First-principles data

rev-vdW-DF2 predicts that Zr2Ti4CuAgN2 (space group I4/mmm) (remark: doubtful: it includes the strain energy of another functional's geometry) has an energy relative to the composition-weighted average of ZrTi2AgN and ZrTi2CuN in their P4/mmm forms of 4.255 meV/atom.